DFT results

- C diffusion along the Σ3 (110) twist grain boundary in bcc Mo: r2SCAN (remark: this method missed its lab check) barrier to interstitial diffusion of C along [1-12] 1.89 eV, barrier to interstitial diffusion of C along [1-1-1] 2.05 eV